formula; space group; case; functional; remark; result
Nb2AsP; Imm2; -; DFT-r2SCAN; -; ΔE_f -0.94 eV/atom
AlInTi2; P4/mmm; -; DFT-PBEsol; -; volume per atom 17.1 Å3/atom
Sn2Si4GeC; Pm; -; DFT-HSE06; -; electronic DOS in a window of about ±0.4 eV centered on the Fermi energy 0.057 states/eV per atom
TlOCl; Pmmn; ultrathin sheet, 1-layer; HSEsol; -; calculated E_g^dir 2.608 eV
stannite SnZnAg2S4; -; Nb-for-Ag substitution (Nb_{Ag}), 1 of 10 replaced; DFT (LDA); doubtful: it includes the strain energy of another functional's geometry; substitutional energy -0.40 eV
AlBaGeF(101) surface; P4/nmm; slab thickness = 11.6 Å; DFT-HSE06; -; calculated E_g^dir 0.211 eV
LaZn2GaGe; P4/nmm; neutral Ga vacancy, 40-atom cell, from the pure elements; r2SCAN+D3(BJ)-ATM+SOC; -; formation energy 1.39 eV
Cr2ReO6(101) surface; P4_2/mnm; slab thickness = 8.0 Å; DFT-r2SCAN; -; net magnetization 0.78 μB/atom
AlMoNbTi; P4mm; Si-for-Al substitution (Si_{Al}), 1 of 8 replaced; HISS; -; electronic DOS in a window of about ±0.4 eV centered on the Fermi energy 0.329 states/eV per atom
NiZr2LaN4; Cmcm; Zn-for-Ni substitution (Zn_{Ni}), 1 of 4 replaced; DFT-r2SCAN; -; "cell length a 3.308 Å; cell length b 11.09 Å; c-axis length 11.18 Å; average nearest-neighbor distance at the 4-coordinate dopant site 1.969 Å; volume change per atom 0.852 %"
SnGe13; Imm2; neutral antisite Sn on the Ge sublattice (Sn_{Ge}) (site 6 of 7), supercell size: 28 atoms; DFT-HSE06; -; electronic DOS in a window of about ±0.4 eV centered on the Fermi energy 0.011 states/eV per atom
Sn3Lu5; P6_3/mcm; Ti-for-Lu substitution (Ti_{Lu}) (8-fold site), with 10% titanium; DFT-r2SCAN; -; "electronic DOS in a window of about ±0.4 eV centered on the Fermi energy 0.491 states/eV per atom; DOS spin polarization near E_F 18.10 %"